{"formula": "4H-SiC (P63mc) with Pb on 2.78% of the Si sites (1.3×10²¹ cm⁻³)", "case": "periodic array of neutral dopants, site beside 4 C (hexagonal), at the undoped r2SCAN lattice, site symmetry 3m, no spin-orbit coupling", "xc": "HSE06 on r²SCAN geometries", "remark": "not checked against measurements; another form is close in energy, and other methods may prefer it", "doped-to-undoped conduction band velocity ratio at the filling level for one electron per dopant, corrected for supercell band folding": 0.99, "conduction-band unfolding weight at the nominal Fermi energy for one electron per impurity [%]": 91, "Pb contribution to the conduction band at the energy reached by filling it with one electron per dopant [%]": 1.9, "host CB weight on the substitution site before doping (at EF for one electron per dopant) [%]": 1.9}